Simulation summary

triclinic ordered In₀.₄Al₀.₆Sb in P1, triclinic, neutral missing Sb atom (site 5 of 5), 30-atom cell, from the pure elements
functional: DFT-LDA
remark: doubtful: it includes the strain energy of another functional's geometry
formation energy: 3.63 eV

rhombohedral ordered GaP₀.₅Sb₀.₅ in R3m, rhombohedral, neutral missing Sb atom (site 1 of 2), 32-atom cell, from the pure elements
functional: DFT (PBE)
remark: doubtful
formation energy: 2.10 eV

W2MoReS8 in Pmm2, neutral Mo interstitial, 24-atom cell, from the pure elements
functional: rev-vdW-DF2
remark: doubtful: it includes the strain energy of another functional's geometry
formation energy: 2.18 eV

B1 TaC, neutral missing Ta atom, 32-atom cell, C-rich
functional: DFT (PBEsol)
formation energy: 3.22 eV

rhombohedral PbSnTe₂ in R-3m, rhombohedral, neutral Pb self-interstitial, 28-atom cell, from the pure elements
functional: MACE-MPA-0 (machine-learned potential)
formation energy: 1.47 eV

monoclinic ordered Ta₀.₂₅Nb₀.₇₅N in C2, monoclinic, neutral Ta-on-Nb antisite defect (site 2 of 2), 32-atom cell, from the pure elements
functional: MACE-MPA-0 (machine-learned potential)
formation energy: -0.04 eV

rhombohedral ordered ScIn₀.₅Ga₀.₅O₃ in R3, rhombohedral, neutral Cu interstitial defect, 40-atom cell, from the pure elements
functional: r2SCAN meta-GGA
formation energy: 4.85 eV

monoclinic ordered Si₀.₅Ge₂.₅N₄ in Pm, monoclinic, neutral missing N atom (site 1 of 8), 28-atom cell, from the pure elements
functional: PBE+D3
remark: doubtful: it includes the strain energy of another functional's geometry
formation energy: 3.34 eV